First-principles data

| compound | symmetry | experiment | theory | energy of formation [eV per atom] |
|---|---|---|---|---|
| Cs5P5Se12 | P-4 | - | MS2 | -0.67 |
| Cd1 Cl2 | R-3m, #166 | formation enthalpy -1.353 eV/atom (C19, 298.15 K) | optB88-vdW | -1.31 |